DFT results

rev-vdW-DF2 gives Ag substituting for one Si atom at a depth of 0.4 Å in Si-terminated TaSi2(10-12) a perpendicular height of silver measured from the outermost atoms of the clean surface of 0.07 Å, a deviation of the silver atom from the regular lattice position of 0.46 Å, a closest silver–silicon contact distance of 2.84 Å, a closest silver–tantalum contact distance of 2.86 Å, a net Bader charge of Ag of -0.30 e and a maximum displacement of the host atoms of 0.08 Å.
rev-vdW-DF2 gives Ag in place of one Ir atom 2.3 Å below the Al/Ir-terminated IrAl(110) surface a perpendicular height of silver measured from the outermost atoms of the clean surface of -2.22 Å, a deviation of the silver atom from the regular lattice position of 0.13 Å, a closest silver–aluminum contact distance of 2.66 Å, a closest silver–iridium contact distance of 2.92 Å, a net Bader charge of Ag of -0.68 e and a maximum displacement of the host atoms of 0.20 Å.